{"formula": "GaN", "case": "B–F defect pair (B_{Ga}–F_{N}), charge +1, spin 1/2, about C1 symmetry, nucleus: Ga with 3 N at 1.95 to 1.96 Å, with the most spin", "xc": "HSE", "remark": "this charge is never the stable one", "quadrupole coupling eQVzz/h of ⁶⁹Ga [MHz]": 26.2, "field-gradient asymmetry η": 0.15, "net spin on the atom (in its Voronoi cell) [electrons]": 0.378, "net s spin on the atom (in its PAW sphere) [electrons]": 0.116, "net p spin on the atom (in its PAW sphere) [electrons]": 0.136, "net d spin on the atom (in its PAW sphere) [electrons]": 0.003}